Simulation summary

crystal; symmetry; theory; machine learning force field (MLFF) energy of nondissociative NH3 adsorption at MLFF-relaxed geometries [eV]
tetragonal Y4P3S(0 0 1) surface; I4/mmm; PET-MAD; -0.90